Simulation summary

Calculations on ThS in Fm-3m with DFT (r2SCAN) yield a formation energy from the elements of -2.04 eV atom⁻¹. When ThS (Fm-3m) is measured, the formation enthalpy is -399.6 kJ/mol (cubic, 298 K).